Computed values

* CuCrO4 (space group Cmcm): r2SCAN+rVV10 maximum local magnetic moment 0.68 μB, spontaneous magnetization 0.00 T, energy change from FM to the most stable non-FM ordering -6 meV per magnetic atom